Q: What does r²SCAN give for a Te substitutional on Se (TeSe) (site 1 of 2) in ordered AgBS$_{0.5}$Se$_{1.5}$ in C2, no. 5 (substituted fraction x = 1/12)?
A: The lattice parameter a is 10.34 Å, the lattice parameter b is 5.804 Å, the unit-cell parameter c is 5.700 Å, the average nearest-neighbor distance at the 2-coordinate dopant site is 2.291 Å and the ΔV$_{atom}$/V$_{atom}$ is 1.569 %.

Task: estimate the GGA-PBEsol result for the (100) facet of MgAg$_{2}$SiS$_{4}$ in I$\bar{4}$2m, no. 121 (13.7 Å thick film).
Answer: surface energy σ 0.8 J m⁻²